## ScInGaN3 (space group P3m1), neutral Ga vacancy (site 1 of 2), 36-atom cell, from the pure elements
HSE06 hybrid DFT results
remark: doubtful: it includes the strain energy of another functional's geometry
energy of formation: 7.07 eV

## rhombohedral FePt₂Ni₂ (space group R3m, #160)
PET-OMat-S (machine-learned potential) results
lowest q = 0 optical phonon frequency ν_opt (minus sign if imaginary): 48.78 cm-1

## monoclinic Mg₄CdZnSe₆ (space group P2/m, #10)
HSE06 hybrid DFT results
calculated maximum gap around the Fermi energy: 1.502 eV
calculated occupied-unoccupied gap: 1.502 eV

## triclinic SrLaGa₂ (space group P1̄, #2), substitutional indium on the gallium site (In_Ga) (8-fold site), 1 in 16
HSE06 hybrid DFT results
substitution energy E_sub: 0.12 eV

## InAs, substitutional tungsten on the indium site (W_In), 1 in 16
HSE06 hybrid DFT results
remark: doubtful: it includes the strain energy of another functional's geometry
substitution energy E_sub: 3.69 eV

## tetragonal Fe₂AlB₂ (space group P4/mbm, #127), substitutional lead on the aluminum site (Pb_Al), 1 in 6
DFT-LDA results
average DOS within approximately ±0.4 eV of the Fermi level: 0.575 states/eV per atom
near-E_F spin polarization: -29.33 %
total spin moment per cell: 14.46 Bohr magnetons
largest atomic spin magnetic moment: 1.256 Bohr magnetons

## tetragonal TiMo₇ (space group P4/mmm, #123), substitutional niobium on the molybdenum site (Nb_Mo) (site 2 of 4), 1 in 28
HSE06 hybrid DFT results
average DOS within approximately ±0.4 eV of the Fermi level: 0.433 states/eV per atom

## orthorhombic GeSi₃C₃Sn (space group Amm2, #38)
r2SCAN meta-GGA results
formation energy from the elements: 0.22 eV atom⁻¹

## anorpiment (As₂S₃) (space group P1̄, #2), substitutional antimony on the sulfur site (Sb_S) (site 5 of 6), 1 in 24
r²SCAN+D3(BJ)-ATM results
remark: doubtful: it includes the strain energy of another functional's geometry
substitution energy E_sub: 1.47 eV

## MoN2 (space group P-6m2), (11-20) surface, 11.5 Å film
PET-OMat-S (machine-learned potential) results
surface energy γ: 2.50 J m⁻²

## TiGeSe4 (space group I41/a)
DFT (PBEsol) results
mean atomic volume: 21.0 Å^3/atom

## orthorhombic Hf₃PdNiSi₃ (space group Amm2, #38), neutral hafnium-site vacancy (V_Hf) (next to 6 Hf, 4 Ni and 5 Si), 48-atom cell
r2SCAN meta-GGA results
average outward movement of the atoms coordinating the defect site: -0.027 Å
maximum host-atom displacement: 0.221 Å